compound  space group  system  theory  remark  result
rock-salt gallium nitride  -  conduction-band electrons  HSE06 + SOC  -  peak τ-scaled power factor σS²/τ at 300 K 6.8 ×10¹⁰ W/(m K² s); peak τ-scaled power factor σS²/τ at 600 K 19 ×10¹⁰ W/(m K² s); peak τ-scaled power factor σS²/τ at 900 K 34 ×10¹⁰ W/(m K² s)
Cu₃VTe₂Se₂  Cmm2  T/K = 300  r2SCAN meta-GGA  -  phonon thermal conductivity in the a direction inside one 100 nm grain 3.4 W/(m·K); lattice contribution to the thermal conductivity along b within one grain of size 100 nm 3.1 W/(m·K); κL along c in a single 100 nm grain 2.9 W/(m·K)
Ta₂MoRh  Fm3̄m  -  PBEsol + SOC  -  Tc with μ* = 0.10 7.9 K; Tc with μ* = 0.16 4.7 K
HfFeRhAl  F4̄3m  T/K = 300  r2SCAN meta-GGA  -  median mean free path of heat-carrying phonons 120 nm; median speed of heat-carrying phonons 3.0 km/s; median phonon scattering time for heat-carrying modes 32 ps
NaHoGeO₄  Pnma  T/K = 600  r2SCAN meta-GGA  -  phonon frequency at which cumulative κ_lat reaches 50% of the total 53 cm⁻¹; phonon frequency at which cumulative κ_lat reaches 90% of the total 155 cm⁻¹
Ag₂CdSiSe₂S₂  Fmm2  -  r2SCAN meta-GGA  -  Ag-projected mean phonon frequency 69 cm⁻¹; Cd-projected mean phonon frequency 91 cm⁻¹; Si-projected mean phonon frequency 363 cm⁻¹; Se-projected mean phonon frequency 151 cm⁻¹; S-projected mean phonon frequency 255 cm⁻¹
SrZr4(PO4)6  R-3  electrons  HSE06 + SOC  The electrons are so heavy that they may hop rather than move in bands, which the calculation assumes  600 K Seebeck coefficient when doped to 1e+18 carriers per cubic centimeter -763 uV/K; 600 K Seebeck coefficient when doped to 1e+19 carriers per cubic centimeter -564 uV/K; 600 K Seebeck coefficient when doped to 1e+20 carriers per cubic centimeter -366 uV/K; 600 K Seebeck coefficient when doped to 1e+21 carriers per cubic centimeter -165 uV/K
Gd3MoO7  Pnma  -  r²SCAN+U  has imaginary modes; without LO-TO splitting  highest optical phonon frequency at Γ 816 cm⁻¹